Simulation summary

At the MS0 level, Sn substituting for Ta (14-fold site) in Ta5Al3 (space group Fmmm) (1 in 20) (remark: doubtful: it includes the strain energy of another functional's geometry) shows a substitutional energy of 0.91 eV.

According to DFT-PBEsol, a germanium dopant on an arsenic site (GeAs) (site 1 of 2) in Al7P5As2 (space group R3m) (1 out of 8) has a substitutional energy of 1.72 eV.

According to N12, a magnesium dopant on an aluminum site (MgAl) (next to 4 Sb) in GaAl2PSb2 (space group P3m1) (1 out of 18) (remark: doubtful: it includes the strain energy of another functional's geometry) has a substitutional energy of 0.56 eV.

At the hybrid DFT (HSE06) level, a zinc dopant on a copper site (ZnCu) (next to 4 Cu, 4 Mg and 4 Pd) in intermetallic Mg2Pd3Cu3 (space group Pmmm) (1 out of 12) (remark: doubtful: it includes the strain energy of another functional's geometry) shows a substitutional energy of -0.26 eV.

At the DFT (r2SCAN) level, a tungsten dopant on a tantalum site (WTa) in strontium tantalum oxide (SrTa3O6) (space group R3m) (1 out of 15) shows a substitutional energy of 2.20 eV.

At the DFT (LDA) level, a silicon dopant on a germanium site (SiGe) in Ag2GeSSe2 (space group Cmc2_1) (1 out of 6) (remark: doubtful: it includes the strain energy of another functional's geometry) shows a substitutional energy of -0.72 eV.

According to hybrid DFT (HSE06), a tin dopant on a gallium site (SnGa) (9-fold site) in intermetallic SrAu6Ga4 (space group P-6m2) (1 out of 12) has a substitutional energy of 0.32 eV.

According to DFT (r2SCAN), a tellurium dopant on a germanium site (TeGe) in pyrite-type GeN2 (1 out of 8) has a substitutional energy of 5.52 eV.

At the DFT-PBEsol level, a selenium dopant on a titanium site (SeTi) in ecandrewsite (ZnTiO3) (1 out of 8) shows a substitutional energy of 7.91 eV.

At the MS0 level, an arsenic dopant on an oxygen site (AsO) in zircon (ZrSiO4) (1 out of 32) (remark: doubtful: it includes the strain energy of another functional's geometry) shows a substitutional energy of 9.37 eV.

According to r2SCAN+rVV10, a ruthenium dopant on a molybdenum site (RuMo) in CuMoO4-III (1 out of 4) (remark: not the ground state; doubtful: it includes the strain energy of another functional's geometry) has a substitutional energy of 5.30 eV.

At the DFT-PBEsol level, a tin dopant on a gallium site (SnGa) in Zr4GaC2P (space group P-6m2) (1 out of 4) shows a substitutional energy of -0.66 eV.

According to PET-OMat-S (machine-learned potential), a scandium dopant on a titanium site (ScTi) (site 2 of 2) in titanium tungsten molybdenum carbide (Ti2WMoC3) (space group P1) (1 out of 8) has a substitutional energy of 0.49 eV.

At the vdW-DF2 level, a titanium dopant on a copper site (TiCu) in chalcopyrite CuAlSe2 (1 out of 10) (remark: doubtful: it includes the strain energy of another functional's geometry) shows a substitutional energy of 0.84 eV.

At the DFT (r2SCAN) level, a strontium dopant on a tantalum site (SrTa) in wolframite-type GaTaO4 (space group P2/c) (1 out of 4) shows a substitutional energy of 7.38 eV.

At the HSE06+D3(BJ) level, a selenium dopant on a tellurium site (SeTe) in zirconium telluride (Zr3Te2) (space group I4/mmm) (1 out of 10) shows a substitutional energy of -0.79 eV.